Computed values

HSE06 with independent particles predicts that ordered Cs1.5K1.5Ba2TaO6 in No. 12 (wavelength: 589) has a HSE06 absorption coefficient at 589 nm of 0 per μm, a HSE06 high-frequency dielectric constant in the independent-particle approximation of 3.48 and an Abbe number from the HSE06 band structure of 36.4.